First-principles data

Compound & Symmetry & System & Theory & Remark & Result & lab value \\
\hline
Sc$_2$Te$_3$ & #11 & (0 1 0) surface plane, 6.1 Å thin film & WC & doubtful: it includes the strain energy of another functional's geometry & surface energy γ 0.71 J m⁻² & - \\
CuGa2AsTe2 & I-4m2 & (100) surface, 10.4 Å film & HSE12s & - & calculated lowest direct band-gap energy E$_{dir}$ 0.478 eV & - \\
scheelite-type BaWO4 & I41/a & Bi substituting for Ba, 1 in 4 & r2SCAN meta-GGA & - & total spin moment m$_s$ of the cell 1 μB; highest spin moment of any atom 0.237 μB & - \\
Mo$_5$W$_2$ & #139 & neutral molybdenum vacancy defect (next to 8 W), Mo-rich environment, 35 atoms per supercell & r2SCAN+SOC & doubtful: it includes the strain energy of another functional's geometry & ΔE$_f$ 3.63 eV & - \\
PbB$_4$O$_7$ & #31 & substitutional indium impurity at the lead site, substitution level 1/4 & r2SCAN meta-GGA & - & calculated max. energy gap near E$_F$ 2.033 eV; calculated energy separation between the highest filled and lowest empty states 0.713 eV & - \\
L12 Cu$_3$Pt & - & substitutional iron impurity at the copper site, substitution level 1/24 & SOGGA & - & substitutional energy 0.19 eV & - \\
Bi$_3$TeSe$_3$ & #11 & (0 1 0) surface plane, 6.1 Å thin film & DFT (PBEsol) & - & surface energy γ 0.39 J m⁻² & - \\
Sn3As2S6 & P-3 & (10-11) surface, 8.8 Å film & DFT (PBEsol) & - & calculated lowest direct band-gap energy E$_{dir}$ 1.298 eV & - \\
W$_4$NbTa$_2$ & #8 & substitutional zirconium impurity at the tantalum site (8-fold site), substitution level 1/8 & DFT (PBEsol) & - & density of states within about 0.4 eV of the Fermi energy 0.692 states/eV per atom & - \\
ordered FeCo$_2$In$_{0.25}$Ga$_{0.75}$ & #221 & - & PBEsol+DMFT & - & maximum long-time d-shell magnetic moment in the paramagnetic phase 2.630 μB; largest instantaneous d-shell moment m$_{inst}$ 2.820 μB & - \\
Sc$_2$La$_2$Ge$_2$N & #139 & neutral antisite germanium on the scandium sublattice, cell size N$_{atoms}$ = 35 & r2SCAN meta-GGA & - & density of states within about 0.4 eV of the Fermi energy 0.553 states/eV per atom & - \\
PdBaP & #109 & (1 0 0) surface plane, 8.7 Å thin film & HSE06 hybrid DFT & - & electron work function 2.74 eV & - \\
USi$_3$ & #221 & (1 1 1) surface plane, 11.5 Å thin film & HSE06 hybrid DFT & - & calculated bandgap energy 0.00 eV & bulk USi3 (cubic, Pm-3m): band gap = 0 eV (metallic, no gap) \\
AuPt$_2$Te$_3$ & #164 & - & HSE06 hybrid DFT & - & calculated bandgap energy 0.00 eV & - \\
La$_2$MgGeO$_6$ & #148 & substitutional platinum impurity at the germanium site, substitution level 1/4 & DD-r2SCANH & - & calculated max. energy gap near E$_F$ 5.892 eV; calculated energy separation between the highest filled and lowest empty states 5.892 eV & - \\
In3GaAl2As6 & Cm & neutral Ga-on-Al antisite (site 1 of 2), 36-atom cell, from the pure elements & DFT-LDA & doubtful: it includes the strain energy of another functional's geometry & ΔE$_f$ 0.37 eV & - \\